First-principles data

| Compound | Case | Method | Remark | Result |
|---|---|---|---|---|
| K on Cu's site in amorphous Cu50Zr50 | mean over sites | RPBE on r2SCAN geometries | not checked against measurements; a learned potential made the glass; some hops differ from the host atom's; only 1 site gave a value; sites were chosen for an easy hop of the host's atom | vacancy binding energy, Eb, with a neighbouring Cu vacancy (positive if attractive) 0.03 eV |
| Cu-site B in amorphous Cu50Ta50 | averaged over the different sites | r2SCAN | not checked against measurements; a learned potential made the glass; only 1 site gave a value; sites were chosen for an easy hop of the host's atom | vacancy binding energy, Eb, with a neighbouring Cu vacancy (positive if attractive) 0.16 eV; Em into a neighbouring V_Cu 1.10 eV |